DFT results

1. InPtZrLi (F-43m): MACE-MPA-0 (machine-learned potential) ΔEf -0.76 eV per atom
2. SnCaSe2 (P4/mmm): DFT-PBEsol ΔEf -1.25 eV per atom